When tetragonal Ta₉B₈ (I4̄m2, #119) is calculated with r2SCAN, intrinsic part, bands filled at 300 K, the spin Hall conductivity in r2SCAN is -1104 ħ/e S/cm and the spin Hall conductivity in r2SCAN with the spin along its own flow is 54 ħ/e S/cm.